{"formula": "BaCaAsF", "case": "(101)-oriented slab, about 8 Å thick (on the ordered crystal's own axes), with Cd for the outermost Ca", "xc": "DFT (PBEsol)", "EA [eV]": 2.89}